DFT results

Crystal; Space group; Functional; States at the Fermi level [per eV per atom]
CrMnIrSi; F-43m, #216; r2SCAN; 0.35